Calculated properties

With LC-ωPBE, we obtain for a dangling bond of C3≡Si• type near the SiO₂ interface with both polar faces of 4H-SiC (model 3) (0.6 Å into the 4H-SiC from interface 1, the Si face, (0001), of 4H-SiC against SiO2, total charge 0, reaction: Si• + HF → Si-F + H) (remark: one path at one site in one model; not checked against measurements) an energy of the separated products relative to the separated reactants of -0.67 eV. With B3LYP-D4/C-PCM, we obtain for the first transition state in the aqueous cleavage of the Ta-O bond of TaO(OH)2-OTaO(OH)2 (a cluster model of Ta2O5) by two HF (3 further explicit waters, etchant at 1 mol/L, its parts already together, a path on which the metal first binds the new group; at this point: Ta-F forms and H transfer) a modulus of the imaginary frequency ω_i of 73 cm⁻¹. Calculations on V(Y)-mediated Sc(Y) diffusion in cubic Y₂O₃ (Ia-3) (path: the lowest for long-range travel, charge -3) with GGA-PBEsol (remark: a rival form or path lies close; not checked against measurements) yield an activation volume for migration (positive when the barrier increases with pressure) of 10.0 Å3, a biaxial strain sensitivity of the activation energy for migration, (001) plane, tension positive, signed minimum over orientations of -188 meV/%, a dE_m/dε for in-plane biaxial strain, (001) plane (ε > 0 in tension, max. over orientations) of 19 meV/%, a min. dE_m/dε over orientations (uniaxial stress ∥ [110], tensile ε > 0) of -99 meV/% and a max. dE_m/dε over orientations (uniaxial stress ∥ [110], tensile ε > 0) of 48 meV/%. Calculations on the Sc(Hf)–V(O) pair in ferroelectric orthorhombic HfO₂ (most favourable atomic arrangement for each defect charge) with HSE06 hybrid DFT (remark: not checked against measurements) yield a min eig(P_ij), elastic dipole tensor, q = -1, E_F − E_VBM = 0 (positive for expansion) of -4.3 eV, a median eigenvalue of P_ij for q = -1 and E_F = E_v (positive = lattice expansion) of -3.1 eV and a highest principal component of the elastic dipole tensor, P_max (charge state -1, Fermi level at the valence band maximum, positive for expansion of the host) of 1.5 eV. Calculations on the solute Pd on the (111) surface of Cu (Fm-3m) (unreconstructed vicinal (557) surface, A-type steps, terrace width 12.4 Å, one Pd per 7.6 Å of step length, relative to Pd substituting for a surface Cu atom at the terrace center) with r²SCAN+rVV10 on rescaled PBEsol geometries (remark: not checked against measurements) yield a substitutional site energy at a step-edge Cu position of 0.05 eV, a relative energy of the solute on a first-layer Cu lattice site at the base of the step of -0.05 eV, a site energy of the solute adsorbed at the step, with a bulk reservoir for the extra copper atom of 0.42 eV and an E_site (solute adatom on the terrace, μ_Cu = E_bulk per atom) of 1.31 eV. Calculations on the reaction Ga-N-H* + AlCl3 → Ga-N-AlCl2* + HCl (next cycle's ligand exchange; following N-H* + GaMe3 → N-GaMe2* + CH4 and then N-GaMe2* + NH3 → N-GaMe(NH2)* + CH4 and then N-GaMe(NH2)* + NH3 → N-Ga(NH2)2* + CH4; the grafted Ga is bonded to one N and one NH2 of the surface) on β-Si3N4(0001) with 6.0 NH2 and 6.0 NH per nm² (1.50 nm² cell) with r²SCAN+rVV10 (remark: this method missed its lab check on barriers; a higher saddle may lie on the way; other bonds change too) yield an E_act (adsorbed reactants → TS) of 0.60 eV, a ΔE_TS (vs. separated reactants) of -2.26 eV, a reverse barrier from the adsorbed products of 0.38 eV and an overall energy barrier including desorption (largest rise from any state to a subsequent one) of 2.16 eV. Calculations on an O atom (bonded to 2 In, 1 Ga and 1 Zn; 3.65 Å from the defect) at an O vacancy (charge +2; the missing O was bonded to 2 In and 1 Ga; nearest metals In at 2.5 Å, Ga at 2.6 Å, In at 2.6 Å, In at 3.2 Å and In at 3.5 Å) in amorphous InGaZnO_x (In/Ga/Zn molar ratio 4/1/1) with r2SCAN meta-GGA (remark: such values missed their lab check; a learned potential made the glass; the sign means little, as η is near 1) yield a ¹⁷O NMR quadrupolar coupling parameter C_Q of -1.66 MHz and an electric-field-gradient (EFG) asymmetry η of 0.94. Calculations on one adsorbed tin atom at a step with a triangular microfacet (B type) on the (111) surface of palladium with RPBE (remark: the same calculation in r2SCAN+rVV10 missed its lab check on barriers; the slab's magnetism may be an artefact) yield an upper-terrace diffusion barrier (hopping) of 0.123 eV, a barrier to adatom hopping along the ascending step edge, on the lower terrace side of 0.384 eV, a descent saddle-point energy for the hop mechanism, relative to the upper-edge adsorption site of 0.599 eV, an Ehrlich–Schwoebel barrier for hopping (step-descent saddle energy minus terrace saddle energy) of 0.534 eV, an activation energy for step descent via the exchange mechanism, starting at the upper edge of 0.199 eV and an Ehrlich–Schwoebel barrier for exchange (step-descent saddle energy minus terrace saddle energy) of 0.134 eV. With rev-vdW-DF2, we obtain for the reaction O2* → 2 O* on Ru(0001) precovered with 5.9 Cl per nm² (1.02 nm² cell) a d(O–O) at the saddle point for the bond being cleaved of 1.58 angstrom, a modulus of the imaginary harmonic frequency of the transition structure on a rigid slab of 434 cm⁻¹, a transition-state net Bader charge of the adsorbate of -0.94 e and an E_ZPE(TS) − E_ZPE(IS) of -0.03 eV. Calculations on a Si atom (bonded to 3 O at 1.61 to 1.70 Å and 1 Si at 2.38 Å; 1.1 Å from the defect's centre; 1.2 Å into the amorphous SiO2 from the SiO2/HfO2 interface nearest the channel's upper face) at an O vacancy (charge 0; 1.6 Å into the amorphous SiO2 from the SiO2/HfO2 interface nearest the channel's upper face) in a stack of (001) silicon with HfO₂ over an interlayer of SiO₂ with HSE06 ΔSCF (remark: atoms' shifts narrowly missed their lab check; one small model of the interface; the frozen core made Si's shifts 12% too large in test molecules; includes this model's interface dipole) yield a Si 2p binding energy minus its mean over interior atoms of the silicon without the defect of 3.29 eV. Calculations on gaseous SbH2(NCO) (name: dihydrido(isocyanato)antimony) with binary-encounter-Bethe (BEB) theory on Hartree-Fock orbitals with an ωB97M-V threshold (remark: this method missed its lab check) yield a peak electron-impact TICS of 8.85 Å². Calculations on polar orthorhombic (Pca21) Hf0.5Zr0.5O2 with Sn on 6.25% of the cation sites (clamped to the polar phase's (111) plane at +2% biaxial strain, in its own lowest orientation, one quasi-random Hf15Zr15Sn2O64 cell) with r²SCAN+rVV10 (remark: not checked against measurements) yield a shortest cell edge in the pseudocubic setting of 5.073 angstrom, an intermediate pseudo-cubic cell parameter of 5.095 angstrom and a longest edge of the pseudocubic cell of 5.316 angstrom. Calculations on AlEt3 adsorbed on bare bixbyite In2O3(111) (molecular adsorbate, areal density 0.56 nm⁻²) with rev-vdW-DF2//r²SCAN+rVV10 (remark: not checked against measurements; counts from the monomer, though the vapour can be largely dimers; at best metastable, as a reacted form is lower in r2SCAN+rVV10) yield an E_ads (negative for stable adsorption) of -2.07 eV. With PBEsol ΔSCF on r²SCAN+rVV10 geometries, we obtain for an O atom (in C6H17N2OZr; bonded to H and Zr, and to La of the surface; accepting an H bond from O) of the adsorbed product of the step O-Zr(NEtMe)3* + H2O → O-Zr(NEtMe)2(OH)* + HNEtMe (earlier: Zr(NEtMe)4 binds at O-H and loses NEtMe as HNEtMe) on La₂O₃(0001) (hexagonal, hydroxylated, 10.0 OH/nm²) (coverage = 0.83/nm2) (remark: its lab check passed, but had no case like this; one of several forms of this termination; the surface is metastable, as it has a lower form; the substrate's O line converged slowly; the product may have lower forms; a little less sure, as it converged slowly) a binding energy offset of the oxygen 1s photoemission peak from the substrate's own peak of 2.71 eV. Calculations on the reaction SiHMe3 → SiMe3* + H* (dissociative adsorption) on bare Co(0001) facet (0.84 nm² simulation cell) with r²SCAN+rVV10 yield a ZPE correction to the reaction energy, separated reactants → product of -0.02 eV. Calculations on the P-4m2 phase of InAlP₂ with cadmium substituted for 3.12% of its aluminum atoms (3.4×10²⁰ dopants per cm³) (ordered alloy, neutral dopants in a periodic supercell, undoped r2SCAN lattice parameters, without SOC) with r2SCAN meta-GGA (remark: the same calculation in HSE06 missed its lab check) yield a calculated host band gap change from the same number of free holes alone (jellium countercharge, no dopant atoms) of 0.014 eV, a hole effective mass from the plasma frequency (undoped host in jellium, same p) of 0.590 m0 and an unscreened free-carrier plasma energy of the dopant-free host under p-type jellium doping to the same carrier concentration of 0.892 eV. Calculations on a Ga atom (bonded to 4 O at 1.84 to 1.97 Å; 2.0 Å from the defect's centre; 2.4 Å into the amorphous InGaZnO4 from the interface) at an O vacancy (charge +2; 2.2 Å into the amorphous InGaZnO4 from the interface) in a stack of amorphous InGaZnO₄ capped with amorphous SiO₂ with PBEsol ΔSCF on HSE06 geometries (remark: atoms' shifts narrowly missed their lab check; one small model of the interface; includes a wider rearrangement of the stack; an unsure alignment; the defect has rebonded away from its first site) yield a Ga 2p core-electron binding energy shift (ΔCEBE), zeroed at the interior average of the amorphous InGaZnO₄ film without the defect of 0.22 eV, a Ga 2p binding energy shift due to initial-state effects, relative to the line averaged over the interior of the amorphous InGaZnO₄ before the defect is introduced of 0.26 eV and a final-state relaxation component of the gallium 2p photoemission shift from the average line inside the amorphous InGaZnO₄ before the defect is introduced of -0.04 eV. Calculations on an In atom (neighbours O at 2.11, 2.14, 2.15, 2.17 and 2.21 Å; nearest metal In at 3.14 Å; 5.03 Å from the defect) at an O vacancy holding one H (charge 0; as H on metal; the missing O was bonded to 1 In and 3 Zn; nearest metals Zn at 2.0 Å, Zn at 2.0 Å, In at 2.2 Å, Zn at 2.8 Å and In at 3.0 Å) in amorphous InGaZnO_x (In/Ga/Zn molar ratio 3/1/1) with LAK on r²SCAN geometries (remark: not checked against measurements; a learned potential made the glass; it may ionize in a larger cell; the isotropic part lacks core polarization; this form is never the stable one in HSE06) yield a ¹¹⁵In Fermi contact hyperfine coupling of 105 MHz, a weakest principal hyperfine coupling to the indium-115 nucleus of 102 MHz, a ¹¹⁵In hyperfine coupling tensor principal component (intermediate in magnitude) of 102 MHz and a ¹¹⁵In A-tensor principal value (largest by absolute value) of 112 MHz. Calculations on S(O) in corundum-type Ga₂O₃ with HSE06 hybrid DFT (remark: a charge may not be stable) yield a ZPL (e⁻ capture at q = +5) of 3.20 eV, a relaxation energy for electron capture in charge state +5 of 1.25 eV, a mean phonon energy of the q → q − 1 electron-capture transition with q = +5 of 76 meV, a classical NMP barrier (e⁻ capture, initial charge state +5) of 0.76 eV, a peak photon energy emitted if electron capture by the +5 charge state is radiative of 1.95 eV and a luminescence band width at room temperature for capture of an electron by the defect with charge +5 of 0.76 eV. With rev-vdW-DF2, we obtain for atomic N on the Si/Ti-terminated C54-TiSi2(131) surface (axes a < b < c, the most weakly bound atom of an adsorbed layer of 9.5 N atoms/nm² (7 per cell), with the others left on the surface, most stable site) (remark: the layer reconstructs the surface, and other reconstructions may be lower) a vibrational wavenumber of N in the frozen host (lowest of its three modes) of 336 cm⁻¹, a middle of the three vibrational frequencies of N (host atoms fixed) of 503 cm⁻¹ and a frozen-host frequency of the hardest of the three vibrational modes of the nitrogen atom of 796 cm⁻¹. With GGA-PBEsol, we obtain for Sr/Ge co-substituted wurtzite AlN with cation-site fractions of 12.5% Sr and 12.5% Ge (no applied stress, one quasirandom Al₃₆Sr₆Ge₆N₄₈ supercell, single-domain homogeneous reversal by way of the h-BN-type structure) (remark: the same calculation in r2SCAN+rVV10 missed its lab check; real films switch at far lower fields) an intrinsic coercive field from the maximum slope of the switching path, forward of 36.1 MV/cm and an E_c,int from the path's maximum slope, backward direction of 33.7 MV/cm. With r2SCAN meta-GGA, we obtain for the V(Si)–Hᵢ pair in zircon (ZrSiO₄) (charge -3, C1 but nearly Cs symmetry, local vibrational mode: the only one, mainly a stretch of O-H) a H→D isotope shift of the defect's harmonic vibrational frequency of -938.8 cm⁻¹, a harmonic H/D frequency ratio with the defect's H replaced by D of 1.373 and a harmonic wavenumber shift Δν for ¹⁸O-for-¹⁶O substitution at one oxygen atom 0.98 Å from the defect's hydrogen of -11.3 cm⁻¹. Calculations on SiH₄(ad) → SiH₃(ad) + H(ad) on NiSi(111) (Ni/Si-terminated) with dmap precoverage 1.9 nm⁻² (1.54 nm² cell, dmap: 1-dimethylamino-2-propoxide) with RPBE//rev-vdW-DF2 (remark: the layer rearranges into a lower form than its reference; the layer has a lower arrangement that the search missed) yield a reverse barrier height, E_b,rev, from products at infinite separation on the surface of 1.47 eV. Calculations on ZrN (Fm-3m) (in tension along [110], other stresses relaxed) with r2SCAN meta-GGA yield an ε_trans along [001] at ε_axial = +15% of -2.6 %, an ε_trans along [001] at ε_axial = +17.5% of -3.1 % and an ε_trans along [001] at ε_axial = +20% of -3.5 %. Calculations on Ge/Ce co-substituted Pca2₁ Hf₀.₅Zr₀.₅O₂ (Ge on 3.12% of cation sites, Ce on 3.12% of cation sites) (zero external stress, single Hf₁₅Zr₁₅GeCeO₆₄ SQS cell, concerted ferroelectric switching via tetragonal geometry) with r2SCAN meta-GGA (remark: not checked against measurements) yield a switching barrier E_b of 31.9 meV per formula unit, an energy of the switched state relative to the initial state, with the dopant sites unchanged of -5.4 meV per formula unit and a half of the polarisation reversal 2P_s along the c-axis of 46.3 μC cm⁻². With LAK on r²SCAN geometries, we obtain for an O atom (bonded to 1 In, 1 Ga and 1 Zn at 1.82 to 2.11 Å) in amorphous InGaZnO_x (In/Ga/Zn molar ratio 1/4/1) (defect-free quenched configuration #4) (remark: such values missed their lab check; a learned potential made the glass) a ¹⁷O NMR quadrupolar coupling parameter C_Q of 5.78 MHz. Calculations on an In atom (bonded to 6 O at 2.10 to 2.41 Å) in amorphous InGaZnO_x (In/Ga/Zn molar ratio 3/2/1) (defect-free quenched configuration #3) with LAK on r²SCAN geometries (remark: such values missed their lab check, which had only other elements; a learned potential made the glass) yield a C_Q (e²qQ/h) of ¹¹⁵In of -133 MHz. With r²SCAN-D4/SMD//B3LYP-D4, we obtain for the aqueous cleavage of the Si-N bond of Si(OH)₂F-NHSiH₃ (a cluster model of silicon nitride) by the HO₂⁻ anion with its O-O bond intact (microsolvated by 3 extra waters, 1 mol/L etchant, associative route) (remark: this method missed its lab check; in ωB97M-V/SMD it lies below a neighboring minimum, so is no barrier from that side) a Gibbs free energy change from the isolated reactants to the second transition state (hydrogen transfer) at 25 °C of -3.3 kJ/mol. With RPA on r²SCAN's orbitals, we obtain for an extra K atom in amorphous HfAl2O5 (charge +1, mean over cells) (remark: not checked against measurements; a learned potential made the glass; the glass settles at the lowest site, which raises the barrier; a lower path may be missing; from 1 of 2 cells) a shift relative to r2SCAN in the migration barrier over 10 Å from the lowest site of 0.14 eV. Calculations on SiH3(NMe2) adsorbed on fluorinated rutile SnO2(110), with 4.7 terminal F and 4.7 bridging F per nm² (coverage 0.78 per nm², reacted: its Si on 2 F, rearranged, and in the adsorbate 1 Si-H bond opened and 1 N-H bond formed) with RPBE-D3//r²SCAN+rVV10 (remark: not checked against measurements; electrons probably enter the slab's conduction band, so it's sensitive to the cell and method; depends on the slab's thickness; other products may be lower) yield an energy change on reactive adsorption of the gas-phase molecule (negative if exothermic) of -3.32 eV. With LAK on r²SCAN geometries, we obtain for an O atom (neighbours Zn at 1.90 Å (which has 4 O), Zn at 1.95 Å (4 O), In at 2.06 Å (5 O); 2.81 Å from the defect) at an O vacancy holding two H (charge 0; as two H on metals; the missing O was bonded to 4 Zn; nearest metals Zn at 1.9 Å, Zn at 1.9 Å, Zn at 2.3 Å, Zn at 2.4 Å and Zn at 3.1 Å) in amorphous ternary oxide containing indium and zinc in a mole ratio of 1 to 5 (remark: such values missed their lab check; a learned potential made the glass) a ¹⁷O NMR quadrupolar coupling parameter C_Q of 2.09 MHz and an electric-field-gradient (EFG) asymmetry η of 0.79. With r²SCAN+rVV10, we obtain for the reaction Si-H + H2 → Si-H + H2 of one molecule with one Si-H bond in hydrogenated amorphous silicon carbonitride (SiCN:H) with 21% H (modelled as Si46N32C26H28) (at one 1.49 Å bond picked for a low transition state, with the attacked Si bonded to 1 H, 1 N and 2 C, and the leaving H to 1 Si) (remark: the glass is a bond-switching model; other bonds change too; this glass's gap and easiest reactions may be those of defects) a change in zero-point energy from the isolated gas molecule and empty glass to the transition state of 0.10 eV.